Computed values

| Crystal | Space group | Case | Method | Remark | Result |
|---|---|---|---|---|---|
| C₃Ge₃Pb₂Si₄ | Cm, no. 8 | - | DFT (PBEsol) | - | density of states within about 0.4 eV of the Fermi level 0.287 states/eV per atom |
| GaAl2AsSb2 | Imm2 | (010) surface, 12.7 Å film | r2SCAN meta-GGA | - | surface energy 0.67 J/m² |
| wurtzite Si₀.₅Ge₀.₅ | P6₃mc, no. 186 | - | DFT (PBE) | doubtful: it includes the strain energy of another functional's geometry | energy of formation 0.05 eV per atom |
| Fe₃Ni₂ | - | (0001) slab, ≈8-Å-thick layer, film plane {111} in the underlying cubic frame, outermost Fe exchanged for Ru | WC | - | calculated band gap 0.00 eV |
| ordered In₀.₇₅Ga₀.₂₅N | P4̄3m, no. 215 | - | DFT (PBE) | - | density 6.548 g/cm³; mean distance to the nearest neighbour 2.067 Å; lattice constant a 4.922 Å; mean distance from In to its 4 nearest neighbours 2.178 Å; mean distance from Ga to its 4 nearest neighbours 2.001 Å |
| SbScSnTe₄ | F222, no. 22 | - | DFT (PBEsol) | - | volume 31.3 Å³ per atom |
| Hg5Se2Te3 | R3m | - | PET-MAD-S 1.6 (machine-learned potential) | - | bulk modulus 41 GPa |
| ordered In₀.₅Al₀.₅P₀.₅Sb₀.₅ | P3m1, no. 156 | (112̄0) facet, film thickness 8.6 Å | HSEsol | - | electron affinity 3.75 eV |
| Mo₂Ta₂W | Fmmm, no. 69 | (010) facet, film thickness 9.1 Å | DFT (PBEsol) | - | density of states within about 0.2 eV of the Fermi level 0.711 states/eV per atom |
| ordered Ga₀.₅Al₀.₅BN₂ | P3m1, no. 156 | (112̄0) facet, film thickness 5.8 Å | HSE06@PBE | - | ionization potential 5.95 eV |
| As₂Ga₃N | Imm2, no. 44 | (100) facet, film thickness 7.5 Å | DFT (PBEsol) | - | surface energy 0.61 J/m² |
| NbS₂Se₂Sn | Pm, no. 6 | 2D slab, layer count 3 | r²SCAN+rVV10 | - | calculated band gap 0.00 eV |
| Ge₂Sb₂Te₅ | Cm, no. 8 | (010) facet, film thickness 6.0 Å | DFT (PBEsol) | - | surface energy 0.16 J/m² |
| ordered Rb₀.₅Na₀.₅ | Pm3̄m, no. 221 | - | optB88-vdW | - | volume 55.5 Å³ per atom |
| GeSi2N4 | P21/m | (010) surface, 4.4 Å film | DFT (PBEsol) | - | ionization potential 5.98 eV |
| ordered YCI₀.₅Br₀.₅ | - | phosphorus substituting for bromine in a sheet, 1/4 substitution | DFT (PBE) | - | substitution energy 3.14 eV |